Hf2NaS6Sc (#12)
functional: r²SCAN
crystallographic density D_x: 4.28 g/cm³
energy above the convex hull of competing phases: -7 meV per atom
cohesive energy of the solid: 5.46 eV atom⁻¹